LaRh$_3$GeB (Cmcm, no. 63) by DFT-r2SCAN -> Re ε$_r$ at 633 nm wavelength 4.2, imaginary permittivity ε″ at 633 nm 19
UNi2Al3 (P6/mmm) by DFT-r2SCAN -> Re ε$_r$ at 633 nm wavelength 0.91, imaginary permittivity ε″ at 633 nm 21